IrPt2 intermetallic (Immm), (001) slab, 8.3 Å thick film by MACE-MPA-0 (machine-learned potential) => surface energy 1.93 J/m²
hexagonal germanium(IV) oxide, (0001) slab, 9.5 Å thick film by r2SCAN => electron affinity χ 5.21 eV
lithium strontium germanide (LiSr2Ge3) (Pnnm), (010) slab, 17.6 Å thick film by PBEsol => surface energy 0.42 J/m²
MnP-type chromium(III) phosphide (Pnma), (100) slab, 7.9 Å thick film by PBEsol (remark: doubtful) => density of states within about 0.2 eV of the Fermi energy 0.964 states/eV per atom